r²SCAN run on Ca2MgPdHg [Imm2] (remark: doubtful: it includes the strain energy of another functional's geometry) finished: formation energy per atom = -0.5 eV per atom
GGA-PBE run on CdHgSTe [Pmm2] finished: formation energy per atom = -0.3 eV per atom
PBE+U run on V7BiO12 [Cm] finished: formation energy per atom = -2.3 eV per atom
vdW-DF-C09 run on GaBNP [Pmm2] (remark: doubtful: it includes the strain energy of another functional's geometry) finished: formation energy per atom = 0.4 eV per atom